Formula & System & Method & Remark & Result \\
\hline
Ti-alloyed polar Pca2₁ Hf0.5Zr0.5O2 with Ti on 6.25% of cation sites & (111) film at +1% biaxial strain, one quasi-random Hf15Zr15Ti2O64 cell & HSE06 on r2SCAN+rVV10 geometries & not checked against measurements & calculated band-gap energy (counting any defect levels) 4.67 eV \\
wz-GaN & (0001) film at -1% biaxial strain & G0W0@r2SCAN on r2SCAN+rVV10 geometries & the same calculation in HSE06 missed its lab check & calculated band-gap energy 3.67 eV \\
monoclinic (P21/c) Hf0.5Zr0.5O2 with Sc on 6.25% of the cation sites and F on 3.12% of the anion sites & stress-free, one quasi-random Hf15Zr15Sc2O62F2 cell & HSE06 on r2SCAN+rVV10 geometries & not checked against measurements & calculated band-gap energy (counting any defect levels) 5.44 eV \\
layered hexagonal Al0.75Sc0.25N alloyed with In (2.08% of the cation sublattice), flat layers imposed & stress-free, one quasi-random Al35Sc12InN48 cell & HSE06 on r2SCAN+rVV10 geometries & this method missed its lab check & calculated band-gap energy (counting any defect levels) 3.13 eV \\
zinc blende AlN with Gd on 25% of the cation sites & stress-free, one quasi-random Al36Gd12N48 cell & HSE06 on r2SCAN+rVV10 geometries & this method missed its lab check; 4f levels left out & calculated band-gap energy (counting any defect levels) 3.82 eV \\
wurtzite GaN co-doped with Ca (8.33% of cation sites) and Si (8.33% of cation sites) & stress-free, one quasi-random Ga40Ca4Si4N48 cell & r²SCAN & the same calculation in HSE06 missed its lab check & calculated band-gap energy (counting any defect levels) 2.02 eV \\
zincblende Al0.83Sc0.17N with 4.17% Lu cation substitution & stress-free, one quasi-random Al38Sc8Lu2N48 cell & DFT-LDA & the same calculation in HSE06 missed its lab check & calculated band-gap energy (counting any defect levels) 2.80 eV \\
a bilayer of α-In2Se3-type Ga2S3 (fourfold side up) on α-In2Se3-type Ga2S3 (fourfold side down) in AbBcA BcAaB stacking & sites lettered from the bottom, anions in capitals & HSE06 on r2SCAN+rVV10 geometries & not checked against measurements & calculated band-gap energy 2.69 eV \\
tetragonal (P42/nmc) ZrO2 with uncompensated vacancies on 3.12% of the O sites & clamped to the polar phase's (001) plane at 0% biaxial strain, in its own lowest orientation, Zr32O62 cell & HSE06 on r2SCAN+rVV10 geometries & not checked against measurements & calculated band-gap energy (counting any defect levels) 1.95 eV \\
rutile TiO2 supercell (12 formula units) containing 1 oxygen vacancy and 2 Ga substituting for Ti & lowest arrangement found, stress-free, space group Pmm2 & DD-PBE0 on r2SCAN+rVV10 geometries & not checked against measurements & calculated band-gap energy 3.28 eV \\
perovskite SrTiO3:La,Li (1 La_Sr + 1 Li_Sr per 4 f.u.) & lowest arrangement found, stress-free, space group Cm & DD-PBE0 on r2SCAN+rVV10 geometries & not checked against measurements & calculated band-gap energy 3.86 eV \\
B-doped wurtzite GaN with B on 4.17% of cation sites & (0001) film at +3% biaxial strain, one quasi-random Ga46B2N48 cell, lowest unconstrained path found for polarization reversal in 48 formula units & HSE06 on r2SCAN+rVV10 geometries & - & calculated band-gap energy (at the transition state) 2.87 eV \\